DFT results

crystal  space group  experiment  functional  calculated Eg^dir [eV]  volumetric mass density [g/cc]  ΔE vs. competing phases [meV atom⁻¹]
zinc-blende ZnS  F-43m  band gap 3.6 eV (sphalerite), density 4.1 g/cm³ (β (cubic), theoretical density)  HSE06  3.28  4.05  -604